Relaxed structures from a DFT study of Ag on Mo's site in free-standing monolayer 2H-MoTe2

They can include metastable forms and reference structures, such as a clean host or a free molecule. Learned potentials proposed many of the starting structures, and made any amorphous part.

A slab (AgMo35Te72, charge +2, net moment 1 μB), relaxed in HSE06:
108
Lattice="21.0747 0 0 -10.5374 18.2512 0 0 0 20" pbc="T T F"
Te 7.044 2.034 8.216
Te 10.537 2.039 8.197
Te 14.03 2.034 8.215
Te 3.551 2.051 8.205
Te 17.524 2.052 8.204
Te -1.763 5.103 8.165
Te 1.762 5.103 8.165
Te 5.276 5.094 8.215
Te 8.785 5.078 8.209
Te 12.29 5.078 8.209
Te 15.799 5.094 8.216
Te -3.517 8.116 8.208
Te 0 8.099 8.236
Te 3.517 8.116 8.208
Te 7.032 8.114 8.199
Te 10.537 8.117 8.213
Te 14.043 8.114 8.199
Te -5.261 11.138 8.212
Te -1.749 11.144 8.203
Te 1.749 11.144 8.202
Te 5.261 11.138 8.212
Te 8.778 11.152 8.206
Te 12.297 11.152 8.206
Te -6.955 14.149 8.155
Te 6.956 14.149 8.154
Te -3.489 14.182 8.219
Te 0 14.184 8.202
Te 3.489 14.182 8.218
Te 10.538 14.21 8.232
Te -8.584 17.178 8.21
Te -5.19 17.203 8.153
Te -1.737 17.239 8.207
Te 1.736 17.239 8.206
Te 5.19 17.204 8.152
Te 8.586 17.179 8.209
Te 0 2.045 8.352
Mo 3.71 0.022 9.995
Mo 10.537 0.02 9.999
Mo 17.365 0.022 9.993
Mo 8.796 3.045 9.999
Mo 12.279 3.045 9.999
Mo 5.29 3.064 10.001
Mo 15.784 3.063 10.001
Mo 1.855 3.165 10.009
Mo 19.219 3.165 10.009
Mo 0 6.031 10.006
Mo -3.496 6.094 10.003
Mo 3.496 6.094 10.003
Mo 7.032 6.101 10
Mo 10.537 6.089 9.999
Mo 14.042 6.102 10.001
Mo -1.771 9.129 10.002
Mo 1.771 9.129 10.002
Mo 5.281 9.113 10
Mo 8.772 9.133 9.998
Mo 12.303 9.133 9.998
Mo 15.794 9.113 10.001
Mo -3.501 12.15 9.999
Mo 3.501 12.149 9.998
Mo -7.016 12.178 9.996
Mo 0 12.16 10
Mo 7.016 12.178 9.996
Mo 10.538 12.159 9.992
Mo -8.645 15.136 9.986
Mo 8.646 15.136 9.985
Mo -5.269 15.208 9.995
Mo -1.736 15.212 9.998
Mo 1.737 15.212 9.998
Mo 5.269 15.208 9.994
Ag 10.538 17.731 9.969
Mo -3.503 18.233 9.998
Mo 3.503 18.234 9.997
Te 0 2.084 11.699
Te 10.537 14.216 11.743
Te 3.556 2.044 11.798
Te 7.045 2.032 11.782
Te 10.537 2.038 11.801
Te 14.029 2.031 11.783
Te 17.518 2.043 11.798
Te -1.766 5.108 11.848
Te 1.766 5.108 11.848
Te 5.278 5.093 11.788
Te 8.786 5.077 11.79
Te 12.289 5.077 11.79
Te 15.796 5.092 11.788
Te -3.519 8.118 11.796
Te 0 8.103 11.771
Te 3.519 8.119 11.796
Te 7.033 8.116 11.8
Te 10.537 8.119 11.784
Te 14.041 8.116 11.801
Te -5.264 11.141 11.785
Te -1.75 11.147 11.798
Te 1.751 11.147 11.798
Te 5.264 11.142 11.784
Te 8.781 11.156 11.785
Te 12.294 11.156 11.786
Te -6.964 14.157 11.831
Te -3.492 14.184 11.776
Te 0 14.186 11.795
Te 3.493 14.184 11.775
Te 6.964 14.157 11.83
Te -8.607 17.19 11.757
Te -5.193 17.202 11.838
Te -1.738 17.239 11.79
Te 1.738 17.239 11.79
Te 5.194 17.202 11.837
Te 8.607 17.19 11.756

A slab (AgMo35Te72, charge +1, net moment 4 μB), relaxed in HSE06:
108
Lattice="21.0747 0 0 -10.5374 18.2512 0 0 0 20" pbc="T T F"
Te 3.527 2.036 8.235
Te 7.039 2.029 8.216
Te 10.539 2.033 8.205
Te 14.04 2.021 8.219
Te 17.555 2.03 8.232
Te -0.013 2.198 8.227
Te 1.766 5.147 8.171
Te 5.277 5.081 8.215
Te 8.786 5.072 8.215
Te 12.295 5.07 8.215
Te 15.803 5.079 8.216
Te -1.759 5.151 8.16
Te -3.52 8.126 8.212
Te 0 8.136 8.222
Te 3.52 8.126 8.211
Te 7.03 8.11 8.205
Te 10.538 8.112 8.215
Te 14.046 8.109 8.204
Te -5.261 11.139 8.212
Te 5.257 11.139 8.207
Te 8.77 11.148 8.219
Te 12.301 11.146 8.216
Te -1.752 11.156 8.205
Te 1.751 11.157 8.205
Te -6.955 14.152 8.159
Te -3.492 14.184 8.222
Te 0 14.189 8.205
Te 3.497 14.187 8.229
Te 6.959 14.151 8.152
Te 10.535 14.187 8.232
Te -8.644 17.141 8.229
Te -5.199 17.207 8.172
Te -1.74 17.237 8.212
Te 1.737 17.235 8.207
Te 5.198 17.203 8.152
Te 8.68 17.178 8.321
Mo 10.538 0.011 10.002
Ag 0.373 0.217 9.999
Mo 8.792 3.04 10.002
Mo 12.286 3.038 10.002
Mo 5.29 3.055 10.002
Mo 15.79 3.053 10.001
Mo -1.814 3.21 10.001
Mo 1.802 3.193 10.002
Mo -3.5 6.099 10.002
Mo -0.001 6.093 10.002
Mo 3.509 6.103 10.002
Mo 7.029 6.093 10.002
Mo 10.541 6.085 10.002
Mo 14.051 6.093 10.002
Mo -1.765 9.141 10.002
Mo 1.765 9.141 10.002
Mo 5.279 9.121 10.001
Mo 8.774 9.121 10.001
Mo 12.303 9.121 10.002
Mo 15.795 9.119 10.002
Mo 3.504 12.146 10.001
Mo 10.539 12.147 10.001
Mo -7.006 12.17 10.002
Mo -3.504 12.152 10.002
Mo -0.001 12.167 10.002
Mo 6.992 12.169 10.001
Mo -8.664 15.073 10.001
Mo 8.656 15.05 9.999
Mo -5.262 15.204 10.002
Mo -1.738 15.209 10.002
Mo 1.734 15.213 10.001
Mo 5.278 15.214 10
Mo -6.872 18.216 10.002
Mo -3.498 18.239 10.002
Mo 3.498 18.222 10.001
Mo 6.826 18.222 10
Te 8.682 17.178 11.677
Te 3.527 2.037 11.769
Te 7.039 2.03 11.788
Te 10.539 2.033 11.798
Te 14.041 2.02 11.784
Te 17.556 2.028 11.769
Te -0.013 2.196 11.775
Te 1.765 5.147 11.832
Te 5.277 5.082 11.789
Te 8.786 5.073 11.789
Te 12.295 5.07 11.788
Te 15.803 5.078 11.787
Te -1.759 5.15 11.843
Te -3.52 8.125 11.791
Te 0 8.135 11.782
Te 3.52 8.127 11.792
Te 7.03 8.111 11.798
Te 10.538 8.112 11.788
Te 14.045 8.109 11.799
Te -5.261 11.14 11.791
Te 5.257 11.139 11.795
Te 8.77 11.149 11.783
Te 12.3 11.146 11.787
Te -1.752 11.156 11.798
Te 1.751 11.157 11.798
Te -6.956 14.152 11.844
Te -3.492 14.184 11.782
Te 0 14.189 11.799
Te 3.498 14.187 11.773
Te 6.96 14.152 11.848
Te 10.534 14.188 11.768
Te -8.645 17.141 11.773
Te -5.199 17.207 11.832
Te -1.74 17.237 11.792
Te 1.738 17.235 11.795
Te 5.199 17.203 11.848

A slab (AgMo35Te72, charge +1, net moment 2 μB), relaxed in HSE06:
108
Lattice="21.0747 0 0 -10.5374 18.2512 0 0 0 20" pbc="T T F"
Te -1.76 5.163 8.146
Te -6.945 14.145 8.145
Te 6.953 14.148 8.145
Te 5.192 17.199 8.146
Te 3.526 2.035 8.229
Te 7.04 2.029 8.212
Te 10.54 2.034 8.202
Te 14.041 2.02 8.217
Te 17.56 2.026 8.241
Te -0.021 2.209 8.225
Te 5.278 5.082 8.211
Te 8.787 5.073 8.212
Te 12.296 5.07 8.214
Te 15.805 5.08 8.214
Te 1.765 5.15 8.166
Te -3.521 8.128 8.21
Te 0.001 8.138 8.219
Te 3.52 8.127 8.208
Te 7.031 8.111 8.202
Te 10.539 8.114 8.214
Te 14.046 8.109 8.201
Te -5.259 11.138 8.211
Te 5.256 11.137 8.206
Te 12.302 11.147 8.214
Te -1.751 11.157 8.202
Te 1.75 11.157 8.201
Te 8.77 11.15 8.217
Te -3.489 14.183 8.22
Te 0 14.189 8.201
Te 3.496 14.186 8.229
Te 10.534 14.194 8.24
Te -8.638 17.129 8.227
Te -5.195 17.205 8.166
Te -1.74 17.237 8.208
Te 1.736 17.235 8.206
Te 8.688 17.183 8.34
Mo 10.536 0.013 9.999
Ag 0.398 0.232 9.988
Mo 8.792 3.04 9.999
Mo 12.286 3.036 10
Mo 5.289 3.054 9.997
Mo 15.787 3.055 10
Mo -1.811 3.239 9.997
Mo 1.802 3.198 9.995
Mo -3.496 6.1 9.999
Mo -0.003 6.094 9.998
Mo 3.509 6.102 9.998
Mo 7.029 6.094 9.999
Mo 10.541 6.086 9.999
Mo 14.053 6.095 10
Mo -1.765 9.143 9.999
Mo 1.766 9.142 9.999
Mo 5.279 9.118 9.999
Mo 8.773 9.122 9.999
Mo 12.306 9.122 10
Mo 15.793 9.118 10
Mo 3.502 12.145 9.999
Mo 10.54 12.144 9.999
Mo -7.003 12.173 9.999
Mo -3.502 12.151 9.999
Mo -0.001 12.167 9.999
Mo 6.991 12.171 9.999
Mo 8.636 15.044 10.001
Mo -8.637 15.061 9.997
Mo -5.262 15.202 9.998
Mo -1.737 15.21 9.999
Mo 1.731 15.212 9.999
Mo 5.276 15.214 10
Mo -6.867 18.213 9.995
Mo -3.499 18.238 9.998
Mo 3.499 18.22 10
Mo 6.81 18.209 10.001
Te 8.68 17.178 11.67
Te 3.524 2.035 11.762
Te 7.038 2.03 11.784
Te 10.539 2.034 11.796
Te 14.041 2.02 11.783
Te 17.561 2.027 11.758
Te -0.02 2.201 11.763
Te 1.764 5.147 11.828
Te 5.277 5.081 11.785
Te 8.786 5.073 11.786
Te 12.296 5.07 11.785
Te 15.805 5.08 11.785
Te -3.52 8.127 11.788
Te 0.001 8.137 11.778
Te 3.52 8.125 11.789
Te 7.03 8.11 11.796
Te 10.539 8.113 11.785
Te 14.046 8.109 11.799
Te -5.259 11.138 11.788
Te 5.256 11.137 11.793
Te 8.77 11.15 11.782
Te 12.302 11.147 11.785
Te -1.751 11.157 11.797
Te 1.75 11.156 11.797
Te -3.49 14.184 11.778
Te 0 14.189 11.797
Te 3.495 14.186 11.771
Te 10.536 14.194 11.758
Te -8.644 17.133 11.762
Te -5.199 17.206 11.829
Te -1.741 17.237 11.789
Te 1.735 17.235 11.793
Te -1.758 5.162 11.85
Te -6.947 14.147 11.851
Te 6.952 14.147 11.855
Te 5.191 17.199 11.855

A slab (AgMo35Te72, charge +1, net moment 2 μB), relaxed in HSE06:
108
Lattice="21.0747 0 0 -10.5374 18.2512 0 0 0 20" pbc="T T F"
Te 3.529 2.038 8.234
Te 7.042 2.029 8.214
Te 10.542 2.033 8.203
Te 14.042 2.021 8.221
Te 17.555 2.025 8.227
Te 0.001 2.187 8.234
Te -1.756 5.144 8.161
Te 5.278 5.084 8.214
Te 8.787 5.073 8.215
Te 12.296 5.071 8.212
Te 15.805 5.079 8.214
Te 1.765 5.15 8.161
Te -3.52 8.124 8.21
Te 0 8.133 8.222
Te 3.521 8.127 8.211
Te 7.032 8.112 8.203
Te 10.54 8.113 8.212
Te 14.046 8.11 8.204
Te -5.261 11.141 8.21
Te 5.255 11.138 8.205
Te 12.301 11.148 8.214
Te -1.752 11.156 8.204
Te 1.75 11.156 8.203
Te 8.771 11.151 8.221
Te 6.957 14.15 8.156
Te -6.96 14.159 8.161
Te -3.493 14.185 8.222
Te -0.001 14.188 8.202
Te 3.495 14.185 8.228
Te 10.531 14.191 8.227
Te -8.643 17.158 8.234
Te -5.195 17.205 8.161
Te -1.739 17.237 8.211
Te 1.736 17.233 8.205
Te 5.195 17.201 8.156
Te 8.661 17.168 8.31
Mo 10.54 0.012 10
Ag 0.316 0.182 10
Mo 8.795 3.039 10
Mo 12.287 3.04 10
Mo 5.294 3.057 10
Mo 15.798 3.054 10
Mo -1.819 3.203 10
Mo 1.816 3.212 10
Mo -3.5 6.098 10
Mo 0.004 6.088 10
Mo 3.507 6.102 10
Mo 7.029 6.096 10
Mo 10.544 6.087 10
Mo 14.052 6.092 10
Mo -1.766 9.14 10
Mo 1.765 9.142 10
Mo 5.281 9.122 10
Mo 8.776 9.12 10
Mo 12.302 9.123 10
Mo 15.797 9.12 10
Mo 3.503 12.145 10
Mo -7.006 12.171 10
Mo -3.505 12.151 10
Mo -0.001 12.167 10
Mo 6.988 12.168 10
Mo 10.543 12.154 10
Mo -8.674 15.074 10
Mo 8.662 15.052 10
Mo -5.263 15.211 10
Mo -1.738 15.209 10
Mo 1.732 15.212 10
Mo 5.273 15.212 10
Mo -6.848 18.218 10
Mo -3.5 18.237 10
Mo 3.494 18.219 10
Mo 6.829 18.227 10
Te 8.662 17.168 11.689
Te 3.53 2.038 11.767
Te 7.042 2.029 11.786
Te 10.542 2.033 11.797
Te 14.042 2.021 11.779
Te 17.555 2.025 11.773
Te 0.001 2.187 11.767
Te -1.756 5.144 11.84
Te 5.279 5.084 11.786
Te 8.787 5.073 11.785
Te 12.296 5.071 11.788
Te 15.805 5.079 11.786
Te 1.765 5.15 11.84
Te -3.52 8.124 11.79
Te 0 8.133 11.779
Te 3.521 8.127 11.789
Te 7.032 8.112 11.797
Te 10.54 8.113 11.788
Te 14.046 8.11 11.796
Te -5.261 11.141 11.79
Te 5.255 11.138 11.796
Te 12.301 11.148 11.786
Te -1.752 11.156 11.796
Te 1.75 11.156 11.798
Te 8.771 11.151 11.78
Te 6.957 14.15 11.844
Te -6.96 14.158 11.84
Te -3.493 14.185 11.779
Te -0.001 14.188 11.798
Te 3.495 14.185 11.772
Te 10.531 14.191 11.773
Te -8.643 17.158 11.767
Te -5.194 17.205 11.84
Te -1.739 17.237 11.789
Te 1.737 17.233 11.795
Te 5.195 17.201 11.844

A slab (AgMo35Te72, net moment 5 μB), relaxed in HSE06:
108
Lattice="21.0747 0 0 -10.5374 18.2512 0 0 0 20" pbc="T T F"
Te 3.509 2.025 8.235
Te 7.031 2.025 8.217
Te 10.538 2.03 8.21
Te 14.044 2.026 8.214
Te 17.566 2.024 8.232
Te 0.004 2.179 8.213
Te -1.762 5.136 8.177
Te 1.764 5.139 8.174
Te 5.269 5.076 8.216
Te 8.782 5.07 8.214
Te 12.294 5.07 8.214
Te 15.806 5.076 8.216
Te -3.517 8.127 8.208
Te 0 8.132 8.219
Te 3.517 8.127 8.207
Te 7.028 8.11 8.209
Te 10.538 8.111 8.214
Te 14.048 8.11 8.209
Te -5.257 11.142 8.208
Te 5.257 11.141 8.207
Te 8.777 11.149 8.214
Te -1.752 11.156 8.206
Te 1.751 11.156 8.206
Te 12.299 11.15 8.216
Te -6.971 14.157 8.18
Te -3.494 14.184 8.219
Te -0.001 14.189 8.206
Te 3.492 14.183 8.216
Te 6.969 14.154 8.179
Te 10.537 14.201 8.231
Te -8.645 17.166 8.209
Te -5.203 17.209 8.176
Te -1.74 17.233 8.208
Te 1.739 17.233 8.207
Te 5.203 17.209 8.178
Te 8.637 17.156 8.194
Mo 10.537 0.003 10
Mo 5.28 3.048 10.001
Mo 8.787 3.04 10.001
Mo 12.289 3.04 10
Mo 15.796 3.046 9.999
Mo -1.797 3.177 9.999
Mo 1.799 3.185 10
Mo -3.508 6.111 10
Mo 0.002 6.097 10
Mo 3.509 6.111 10
Mo 7.026 6.089 10
Mo 10.538 6.084 10
Mo 14.049 6.089 10
Mo -1.764 9.14 10
Mo 1.764 9.14 10
Mo 5.272 9.124 10
Mo 8.778 9.122 10
Mo 12.298 9.122 10
Mo 15.803 9.124 10
Mo -7 12.156 10
Mo -3.503 12.154 10.001
Mo -0.001 12.167 10
Mo 3.503 12.154 9.999
Mo 7 12.153 9.999
Mo 10.537 12.158 9.999
Mo -8.688 15.11 10
Mo 8.686 15.112 9.998
Mo -5.254 15.203 10.001
Mo -1.74 15.208 10.001
Mo 1.74 15.207 10
Mo 5.25 15.199 9.999
Mo -6.881 18.216 10.001
Mo -3.49 18.235 10.001
Mo 3.488 18.237 9.999
Mo 6.889 18.215 9.999
Ag 10.515 18.231 9.994
Te 3.509 2.025 11.767
Te 7.032 2.025 11.785
Te 10.538 2.031 11.791
Te 14.044 2.025 11.785
Te 17.566 2.023 11.767
Te 0.003 2.177 11.786
Te -1.762 5.135 11.823
Te 1.764 5.14 11.826
Te 5.269 5.077 11.784
Te 8.782 5.07 11.786
Te 12.294 5.07 11.786
Te 15.806 5.075 11.783
Te -3.517 8.127 11.793
Te 0 8.132 11.78
Te 3.517 8.128 11.792
Te 7.028 8.111 11.79
Te 10.538 8.111 11.786
Te 14.048 8.11 11.791
Te -5.258 11.142 11.793
Te 5.257 11.142 11.792
Te 8.776 11.15 11.784
Te -1.751 11.156 11.795
Te 1.751 11.156 11.794
Te 12.298 11.151 11.784
Te -6.972 14.157 11.821
Te -3.494 14.184 11.782
Te 0 14.189 11.794
Te 3.493 14.184 11.782
Te 6.969 14.155 11.818
Te 10.535 14.201 11.767
Te -8.647 17.166 11.791
Te -5.203 17.208 11.826
Te -1.739 17.233 11.793
Te 1.74 17.233 11.792
Te 5.204 17.209 11.82
Te 8.639 17.157 11.802

A slab (AgMo35Te72, net moment 1 μB), relaxed in HSE06:
108
Lattice="21.0747 0 0 -10.5374 18.2512 0 0 0 20" pbc="T T F"
Te 1.754 5.172 8.141
Te -6.947 14.146 8.146
Te 6.936 14.146 8.141
Te -5.187 17.195 8.146
Te 3.517 2.024 8.244
Te 7.032 2.018 8.219
Te 10.537 2.033 8.203
Te 14.043 2.028 8.217
Te 0.027 2.202 8.235
Te 5.264 5.081 8.214
Te 8.776 5.07 8.215
Te 12.29 5.072 8.216
Te 15.803 5.076 8.217
Te -1.763 5.154 8.171
Te -3.518 8.126 8.21
Te -0.002 8.143 8.22
Te 3.519 8.13 8.21
Te 7.027 8.111 8.202
Te 10.535 8.116 8.215
Te 14.046 8.11 8.204
Te -5.252 11.136 8.205
Te 5.257 11.139 8.21
Te -1.747 11.157 8.2
Te 1.751 11.157 8.201
Te 8.77 11.152 8.213
Te 12.306 11.153 8.218
Te -3.487 14.181 8.222
Te 0.002 14.187 8.2
Te 3.485 14.182 8.22
Te 10.543 14.193 8.244
Te 8.644 17.127 8.235
Te -1.733 17.232 8.205
Te 1.741 17.236 8.21
Te 5.193 17.201 8.17
Te 17.567 2.026 8.254
Te -8.714 17.198 8.329
Mo 10.54 0.011 9.998
Ag 20.59 0.281 10.018
Mo 8.791 3.036 9.998
Mo 12.286 3.038 10
Mo 5.29 3.061 9.997
Mo 15.789 3.052 10.003
Mo -1.778 3.212 10.007
Mo 1.822 3.265 10.001
Mo -3.507 6.105 10.001
Mo -0.003 6.107 10.001
Mo 3.493 6.108 9.998
Mo 7.019 6.096 9.998
Mo 10.532 6.087 9.998
Mo 14.05 6.093 10
Mo -1.765 9.147 9.999
Mo 1.764 9.147 9.999
Mo 5.277 9.121 9.998
Mo 8.767 9.125 9.998
Mo 12.304 9.121 9.998
Mo 15.798 9.118 9.998
Mo -3.495 12.144 9.997
Mo 3.498 12.15 9.998
Mo 10.532 12.14 9.997
Mo -6.982 12.168 9.996
Mo 0.002 12.167 9.998
Mo 6.995 12.172 9.998
Mo 8.621 15.041 10.001
Mo -8.63 15.071 9.993
Mo -5.255 15.202 9.995
Mo -1.727 15.206 9.997
Mo 1.734 15.206 9.999
Mo 5.247 15.201 10.001
Mo -6.83 18.19 9.993
Mo -3.491 18.215 9.996
Mo 3.497 18.236 10.001
Mo 6.866 18.186 10.007
Te -8.727 17.206 11.648
Te 3.52 2.02 11.75
Te 10.548 14.194 11.749
Te 7.031 2.017 11.775
Te 10.535 2.032 11.794
Te 14.039 2.028 11.786
Te 17.564 2.027 11.758
Te 0.03 2.217 11.784
Te 5.265 5.079 11.782
Te 8.776 5.07 11.781
Te 12.288 5.073 11.782
Te 15.801 5.079 11.786
Te -1.763 5.16 11.835
Te -3.519 8.129 11.789
Te -0.001 8.145 11.779
Te 3.52 8.13 11.787
Te 7.027 8.111 11.794
Te 10.535 8.117 11.781
Te 14.045 8.112 11.794
Te -5.253 11.139 11.789
Te 5.257 11.138 11.787
Te -1.748 11.158 11.796
Te 1.75 11.157 11.796
Te 8.771 11.152 11.782
Te 12.306 11.154 11.775
Te -6.949 14.149 11.843
Te -3.489 14.182 11.771
Te 0 14.187 11.796
Te 3.483 14.18 11.779
Te 8.632 17.117 11.783
Te -5.19 17.195 11.843
Te -1.735 17.231 11.789
Te 1.738 17.235 11.788
Te 5.187 17.199 11.835
Te 1.757 5.173 11.859
Te 6.936 14.144 11.859

A slab (AgMo35Te72, net moment 3 μB), relaxed in HSE06:
108
Lattice="21.0747 0 0 -10.5374 18.2512 0 0 0 20" pbc="T T F"
Te -6.934 14.146 8.139
Te 6.927 14.134 8.128
Te 7.037 2.027 8.22
Te 10.543 2.032 8.208
Te 14.049 2.016 8.219
Te 17.581 2.022 8.242
Te 0.008 2.206 8.221
Te 5.273 5.086 8.22
Te 8.784 5.072 8.218
Te 12.297 5.069 8.216
Te 15.809 5.072 8.219
Te -1.751 5.155 8.167
Te 1.766 5.17 8.157
Te -3.517 8.124 8.211
Te -0.001 8.145 8.221
Te 3.518 8.133 8.21
Te 7.029 8.114 8.206
Te 10.539 8.118 8.22
Te 14.047 8.108 8.203
Te -5.259 11.138 8.219
Te 5.248 11.136 8.207
Te -1.75 11.156 8.201
Te 1.747 11.158 8.202
Te 8.766 11.159 8.22
Te 12.299 11.154 8.215
Te -3.481 14.18 8.219
Te 0 14.187 8.203
Te 3.485 14.182 8.225
Te -8.647 17.146 8.237
Te -5.19 17.197 8.17
Te -1.736 17.235 8.212
Te 1.739 17.233 8.206
Te 5.196 17.193 8.153
Te 3.527 2.036 8.251
Te 10.539 14.22 8.273
Te 8.688 17.155 8.349
Mo 10.543 0.008 10.001
Ag 0.411 0.251 10.007
Mo 8.795 3.038 10.002
Mo 12.295 3.036 10.001
Mo 15.799 3.043 10.001
Mo 5.299 3.063 10.004
Mo -1.784 3.209 10.002
Mo 1.811 3.251 10.005
Mo -3.496 6.101 10.001
Mo -0.001 6.112 10.002
Mo 3.504 6.12 10.002
Mo 7.028 6.1 10.002
Mo 10.543 6.085 10.001
Mo 14.053 6.093 10.001
Mo -1.766 9.147 10.001
Mo 1.763 9.149 10.001
Mo 5.275 9.122 10.001
Mo 8.769 9.129 10.001
Mo 12.31 9.127 10.001
Mo 15.797 9.11 10.001
Mo 3.495 12.145 10
Mo 10.538 12.141 10.001
Mo -7.006 12.178 10.001
Mo -3.493 12.151 10.001
Mo -0.002 12.166 10
Mo 6.977 12.169 10
Mo 8.574 15.025 10
Mo -8.592 15.083 10.002
Mo -5.247 15.184 10.002
Mo -1.733 15.206 10.001
Mo 1.73 15.21 10
Mo 5.26 15.197 10
Mo -6.85 18.198 10.005
Mo -3.491 18.23 10.002
Mo 3.497 18.219 10
Mo 6.821 18.205 10
Te 8.69 17.157 11.649
Te 10.538 14.22 11.729
Te 3.528 2.036 11.758
Te 7.039 2.027 11.786
Te 10.544 2.032 11.794
Te 14.049 2.016 11.782
Te 17.58 2.021 11.76
Te 0.006 2.21 11.788
Te 5.273 5.087 11.786
Te 8.785 5.073 11.785
Te 12.297 5.069 11.786
Te 15.808 5.072 11.782
Te -1.753 5.156 11.836
Te 1.766 5.173 11.85
Te -3.518 8.125 11.79
Te -0.001 8.146 11.782
Te 3.518 8.135 11.793
Te 7.029 8.115 11.796
Te 10.539 8.118 11.781
Te 14.047 8.108 11.798
Te -5.259 11.137 11.782
Te 5.248 11.136 11.794
Te -1.75 11.157 11.8
Te 1.747 11.159 11.799
Te 8.766 11.159 11.781
Te 12.299 11.154 11.786
Te -3.481 14.179 11.783
Te 0 14.187 11.798
Te 3.485 14.182 11.774
Te -8.643 17.142 11.772
Te -5.188 17.196 11.837
Te -1.735 17.235 11.79
Te 1.739 17.232 11.794
Te 5.196 17.192 11.846
Te -6.935 14.144 11.865
Te 6.927 14.134 11.872

A slab (AgMo35Te72, net moment 1 μB), relaxed in HSE06:
108
Lattice="21.0747 0 0 -10.5374 18.2512 0 0 0 20" pbc="T T F"
Te -6.923 14.138 8.126
Te 6.922 14.131 8.122
Te 3.521 2.031 8.25
Te 7.034 2.025 8.219
Te 10.541 2.033 8.207
Te 14.047 2.018 8.216
Te 17.581 2.027 8.243
Te 0.002 2.209 8.223
Te 5.271 5.083 8.218
Te 8.783 5.072 8.218
Te 12.296 5.069 8.216
Te 15.809 5.072 8.221
Te -1.751 5.161 8.165
Te 1.766 5.171 8.157
Te -3.516 8.124 8.211
Te 0.001 8.147 8.219
Te 3.519 8.133 8.21
Te 7.029 8.113 8.205
Te 10.539 8.118 8.222
Te 14.048 8.107 8.203
Te -5.256 11.134 8.22
Te 5.249 11.135 8.208
Te -1.748 11.156 8.202
Te 1.748 11.158 8.202
Te 8.767 11.158 8.219
Te 12.303 11.155 8.215
Te -3.478 14.179 8.22
Te 0.001 14.187 8.203
Te 3.484 14.182 8.225
Te -8.66 17.135 8.248
Te -5.193 17.194 8.17
Te -1.737 17.235 8.211
Te 1.738 17.234 8.208
Te 5.194 17.194 8.152
Te 10.537 14.222 8.282
Te 8.687 17.152 8.338
Mo 10.54 0.01 10.001
Ag 0.401 0.257 10.006
Mo 8.793 3.038 10.001
Mo 12.294 3.035 10.001
Mo 15.794 3.041 10.001
Mo 5.294 3.06 10.002
Mo -1.782 3.217 10.002
Mo 1.805 3.247 10.003
Mo -3.492 6.1 10.001
Mo -0.001 6.114 10.002
Mo 3.504 6.118 10.001
Mo 7.027 6.098 10.001
Mo 10.541 6.084 10.001
Mo 14.052 6.094 10.001
Mo -1.764 9.147 10.001
Mo 1.764 9.149 10.001
Mo 5.276 9.12 10.001
Mo 8.767 9.129 10.001
Mo 12.313 9.127 10.001
Mo 15.799 9.107 10.001
Mo -3.49 12.149 10.001
Mo 3.495 12.145 10
Mo 10.54 12.135 10.001
Mo -7 12.179 10.001
Mo 0 12.165 10.001
Mo 6.979 12.171 10
Mo 8.559 15.025 9.999
Mo -8.563 15.058 10.002
Mo -5.246 15.18 10.002
Mo -1.73 15.207 10.001
Mo 1.73 15.21 10
Mo 5.258 15.196 10
Mo -6.855 18.194 10.003
Mo -3.493 18.228 10.002
Mo 3.498 18.225 10
Mo 6.819 18.203 9.999
Te 10.536 14.222 11.72
Te 8.691 17.154 11.657
Te 3.521 2.032 11.756
Te 7.035 2.025 11.784
Te 10.541 2.033 11.794
Te 14.047 2.017 11.785
Te 17.58 2.025 11.758
Te 0.001 2.213 11.785
Te 5.272 5.084 11.784
Te 8.783 5.072 11.784
Te 12.296 5.069 11.785
Te 15.809 5.071 11.78
Te -1.751 5.161 11.838
Te 1.766 5.172 11.847
Te -3.516 8.124 11.791
Te 0.001 8.148 11.783
Te 3.519 8.133 11.792
Te 7.029 8.113 11.797
Te 10.539 8.118 11.78
Te 14.047 8.107 11.799
Te -5.255 11.134 11.782
Te 5.249 11.135 11.792
Te -1.748 11.156 11.8
Te 1.748 11.158 11.799
Te 8.767 11.159 11.782
Te 12.303 11.155 11.787
Te -3.477 14.178 11.782
Te 0.002 14.187 11.798
Te 3.485 14.182 11.775
Te -8.657 17.133 11.76
Te -5.191 17.194 11.835
Te -1.736 17.235 11.791
Te 1.739 17.234 11.792
Te 5.195 17.194 11.848
Te -6.923 14.137 11.878
Te 6.922 14.132 11.877
